Computed values

- an isolated pair of neutral B and Ti atoms, lowest electronic state found: scalar-relativistic r2SCAN ΔE from the lowest to the next-lowest electronic configuration found at R = 0.15 Å 0.60 eV, ΔE from the lowest to the next-lowest electronic configuration found at R = 0.2 Å 0.07 eV, ΔE from the lowest to the next-lowest electronic configuration found at R = 0.25 Å 0.09 eV, ΔE from the lowest to the next-lowest electronic configuration found at R = 0.3 Å 0.43 eV, ΔE from the lowest to the next-lowest electronic configuration found at R = 0.7 Å 0.45 eV, ΔE from the lowest to the next-lowest electronic configuration found at R = 0.8 Å 0.28 eV
- Si(001)-(2×1):H with one Ge atom immediately below the reaction site, which is itself not part of the H coverage, reaction Cl* + H* → HCl(g) (recombinative desorption) at the two atoms of one dimer (Si-Cl and Si-H), 2.36 nm² slab cell: RPBE//r2SCAN+rVV10 (remark: r2SCAN+rVV10 missed its lab check on barriers; no saddle was found) barrier height 2.49 eV